Calculated properties

| Formula | Symmetry | Case | Theory | Remark | Result |
|---|---|---|---|---|---|
| FeCo4Ge | - | (100) film, roughly 15 angstroms thick, using the ordered phase's crystallographic axes, outermost cobalt atoms replaced by platinum | SOGGA | - | DOS near E_F (about ±0.2 eV) 1.008 states/eV per atom; spin polarisation near the Fermi level -48.74 %; maximum local spin moment 2.598 μ_B |
| BaThP2O8 | C2/c | Ge_P, 1 in every 8 substituted | LC-ωPBE | - | calculated energy separation between the highest filled and lowest empty states 8.012 eV; total magnetic moment per cell 1 μ_B; maximum local spin moment 0.687 μ_B |
| Cu2InAlTe4(100) | I-4 | film 9.1 angstroms in thickness | PBEsol | - | E_vac − E_CBM 3.9 eV |
| Pd3Te2 | Cmcm | - | AM05 | - | DOS near E_F (about ±0.4 eV) 0.557 states/eV per atom |
| delafossite PdCoO2 | R-3m | Te_Co, 1 in every 7 substituted | HSE06 | - | DOS near E_F (about ±0.4 eV) 0.160 states/eV per atom |
| NbFeNi2 | I4/mmm | (100) surface, 9.0 Å film | r2SCAN | - | magnetic moment 0.5 μ_B/atom |
| HfPtS2Se2 | P-3m1 | I_Se, 1 in every 8 substituted | r2SCAN | doubtful: it includes the strain energy of another functional's geometry | energy of substitution 1.1 eV |
| AuSn | - | (110) film, ca. 15 Å thick, outermost gold exchanged for silver | PBEsol | - | E_vac − E_F 4.2 eV |
| Hf3Sc3Mn2Ru4 | I4/mmm | - | MACE-MPA-0 (machine-learned potential) | - | enthalpy of formation -0.5 eV per atom |
| MnFe4Al3(110) | P4/mmm | film 6.0 angstroms in thickness | r2SCAN | - | DOS near E_F (about ±0.2 eV) 0.639 states/eV per atom; spin polarisation near the Fermi level -42.59 %; maximum local spin moment 3.566 μ_B |
| MgZnGa | C2/m | - | HSE06 | - | calculated E_g 0.0 eV |
| SnSiTe3 | P-31m | - | HSE06 | - | DOS near E_F (about ±0.2 eV) 0.327 states/eV per atom |
| SnGeSi4N8 | I-4 | neutral Ge-on-Si antisite, 28-atom cell, from the pure elements | SevenNet-0 (machine-learned potential) | - | E_f 2.3 eV |
| MgCu4Bi | F-43m | Pt substituting for Cu, 1 in 16 | r2SCAN | - | energy of substitution -1.0 eV |
| IrNi | R-3m | - | r2SCAN | - | cell length a 2.653 Å; unit cell dimension c 12.36 Å |
| TaNb5 | F-43m | - | LDA (VWN) | - | DOS near E_F (about ±0.4 eV) 1.017 states/eV per atom |
| BaSrAu4 | P6/mmm | (11-20) surface, 4.8 Å film | PBEsol+D3(BJ) | - | DOS near E_F (about ±0.2 eV) 0.273 states/eV per atom |
| Co2Pt2Ni3 | R3m | - | r2SCAN | - | volume 12 Å3/atom |
| MgTi5 | P-6m2 | - | r2SCAN+rVV10 | - | DOS near E_F (about ±0.4 eV) 1.071 states/eV per atom |
| ScZrIn(10-10) | P6_3/mmc | film 13.0 angstroms in thickness | r2SCAN | - | surface energy 1.5 J/m^2 |
| ZrSnS3Se | Pmn2_1 | Sn_i^0, 24-atom host supercell, chemical potentials taken from the elemental phases | LDA | doubtful: it includes the strain energy of another functional's geometry | E_f -1.3 eV |
| La2Rh2Pd4B | P4/mmm | V_Pd^0 (13-fold site), 36-atom host supercell, chemical potentials taken from the elemental phases | r2SCAN+SOC | doubtful: it includes the strain energy of another functional's geometry | E_f 1.4 eV |
| Ca2Pd6Sn | P-3 | O_i^0, 27-atom host supercell, chemical potentials taken from the elemental phases | SevenNet-l3i5 (machine-learned potential) | - | E_f -1.4 eV |
| Mo3VS6Se2 | Cm | v_Mo^0 (next to 2 S and 4 Se), 24-atom host supercell, chemical potentials taken from the elemental phases | mBEEF | doubtful: it includes the strain energy of another functional's geometry | E_f 5.4 eV |
| V5S4 | I4/m | Ag_V (12-fold site), 1 in every 15 substituted | rev-vdW-DF2 | - | DOS near E_F (about ±0.4 eV) 0.694 states/eV per atom |
| Sr2PdNiAs4 | Pm | Cu_Pd, 1 in every 4 substituted | HSE06 | - | energy of substitution 0.9 eV |
| CaTl2Br4(100) | C2/m | film 12.2 angstroms in thickness | r2SCAN+SOC | - | ionization potential (IP) 6.5 eV |
| Ca2InBi5 | I4/mmm | Ca_Bi^0 (next to 6 Bi, 4 Ca and 2 In), periodic cell with 32 atoms | PBEsol | - | DOS near E_F (about ±0.4 eV) 0.507 states/eV per atom |
| Fe2Al3Si | Fd-3m | Sn_Fe, 1 in every 8 substituted | PBEsol | - | energy of substitution 3.6 eV |
| Mg3BN3 (magnesium boron nitride) | P6_3/mmc | Ti_Mg (3-fold site), 1 in every 24 substituted | r2SCAN | doubtful: the moment doesn't fit the electron count, so bands are partly filled on this k-mesh | total magnetic moment per cell 1.375 μ_B; maximum local spin moment 0.793 μ_B |
| Ba2UZnO6 | Fm-3m | - | PBEsol+SOC | - | calculated largest gap near E_F 1.421 eV; calculated energy separation between the highest filled and lowest empty states 1.421 eV |
| RhPdNiAl | F-43m | - | PBEsol | - | cell length a 5.915 Å; density 9.470 g cm⁻³; mean distance to the closest neighbouring atom 2.561 Å; shortest interatomic distance 2.561 Å |